wurtzite Zn₀.₆₇Mg₀.₃₃O doped with Al (4.17% of cation sites), charge-compensated by cation vacancies (2.08% of cation sites), 0 GPa, one Zn₂₉Mg₁₆Al₂O₄₈ quasirandom supercell, lowest of the unconstrained ferroelectric switching paths found, 48 formula units by r2SCAN+rVV10 => V/N_cation at the transition state 22.39 Å³, saddle-point c/a ratio 1.355, computed Eg (at the transition state) 2.1 eV
gaseous SiMe2(NCO), name: (isocyanato)dimethylsilicon by binary-encounter-Bethe (BEB) theory on G0W0 levels//ωB97X-D3(BJ) (remark: not checked against measurements) => electron energy at the ionization cross section maximum 75 eV
the transition state for diffusion of B into the Al/Co-terminated CoAl(110) surface, 1.5 B atoms/nm², between its most stable site on the surface and that up to 2.15 Å deep by rev-vdW-DF2 => height h of B above the top atoms of the bare surface -0.32 Å, shortest B–Co distance 1.81 Å, shortest B–Al distance 2.08 Å, Bader charge on B -1.06 e
the reaction RhF6* → RhF5* + F* on Rh(111) precovered with 15.9 Zn per nm², 1.01 nm² cell by rev-vdW-DF2 (remark: this method missed its lab check on clean surfaces' barriers; further bonds break past the saddle) => TS energy vs. gas-phase reactant -4.98 eV